DFT results

At the r²SCAN+rVV10 level, FeCoRb2Se4 (space group Fddd) shows a states at the Fermi level per eV per atom of its element (Co 3d) of 2.01, a states at the Fermi level per eV per atom of its element (Fe 3d) of 0.12 and a states at the Fermi level per eV per atom of its element (Se 4p) of 0.40.